Within r2SCAN+rVV10, CoTaTe (R-3m, No. 166) is found to have a formation energy of -0.3 eV/atom.

Within r2SCAN meta-GGA, VMn2B3 (Cmcm, No. 63) is found to have a formation energy of -0.6 eV/atom.

Within r2SCAN meta-GGA, ScIr2Si2 (I4/mmm) is found to have a formation energy of -1.1 eV/atom.

Within r2SCAN meta-GGA, FeRhPtCu (P4mm, No. 99) is found to have a formation energy of -0.2 eV/atom.

TiMn2Co4Si (P4/mmm) was studied in r2SCAN meta-GGA, where its formation energy equals -0.4 eV/atom.

Within r2SCAN meta-GGA, CoOsAs4 (P2/m, No. 10) is found to have a formation energy of -0.3 eV/atom.

TlLu2AsSe2 (P-3m1) was studied in r2SCAN meta-GGA, where its formation energy equals -1.6 eV/atom.

LiRhP (F-43m, No. 216) was studied in DFT (PBE), where its formation energy equals -0.6 eV/atom.

Mg2NiSi (P6_3/mmc, No. 194) was studied in DFT (PBE), where its formation energy equals -0.3 eV/atom.

Within DFT (PBE), V2CrSi (P4_2/mmc, No. 131) is found to have a formation energy of -0.5 eV/atom.

Within r2SCAN meta-GGA, ScZnGa (P63/mmc) is found to have a formation energy of -0.6 eV/atom.

Within r2SCAN+rVV10, UNF2 (Cmcm, No. 63) is found to have a formation energy of -3.0 eV/atom.

Li2BaS2 (I4/mmm) was studied in r2SCANh, where its formation energy equals -1.9 eV/atom.

KLuHf2O6 (P-3m1, No. 164) was studied in DFT (PBE), where its formation energy equals -3.1 eV/atom.

Within r2SCAN meta-GGA, Mn4AgAu (P4/mmm, No. 123) is found to have a formation energy of -0.2 eV/atom.

Within DFT (PBE), CsPdF3 (P63/mmc) is found to have a formation energy of -1.8 eV/atom.